Simulation summary

## α-cristobalite SiO2(101) slab bearing 4.9 single silanols (≡Si-OH) per square nanometer of surface, band of the antisymmetric C-H stretch of CH2 bonded to C and Zn (mixed with the antisymmetric C-H stretch of CH3 bonded to C; one mode per cell) at the reacting site after the step Hf-O-H* + ZnEt2 → Hf-O-ZnEt* + C2H6 (earlier: HfCl4 binds at O-H and loses Cl as HCl, then H2O replaces the grafted group's Cl with OH, releasing HCl (three times)), A_cell = 1.6 nm²
r²SCAN+rVV10 results
remark: such values missed their lab check in r2SCAN+rVV10; the product may have lower forms
harmonic normal-mode frequency: 3055 cm^-1
anharmonic wavenumber ν̃_anh (Morse approximation): 2921 cm^-1
harmonic band position after H → D exchange: 2257 cm^-1

## β-Si3N4(0001) with 6.0 NH2/nm² and 6.0 NH/nm², band of the C-C stretch of C bonded to three C and Ru (mixed with the antisymmetric deformation of CH3 bonded to C; one mode per cell) at the reacting site after the step Ru(dmbd)(CO)3 → Ru(dmbd)(CO)2* + CO (dmbd = 2,3-dimethylbutadiene), A_cell = 1.5 nm²
rev-vdW-DF2 results
remark: such values missed their lab check in r2SCAN+rVV10; the product may have lower forms
harmonic normal-mode frequency: 1475 cm^-1